First-principles data

* WMo₂ReS₈ (Pmm2), +2% uniaxial strain along [100]: r2SCAN+D3(BJ) density of states N(E) averaged over approximately E_F ± 0.4 eV 0.245 states/eV per atom, E_strained − E_unstrained 3.055 meV atom⁻¹, uniaxial tensile stress (negative in compression) 2.622 GPa
* AgGaSSe (P3m1): PBE+D3(BJ) density of states N(E) averaged over approximately E_F ± 0.2 eV 0.397 states/eV per atom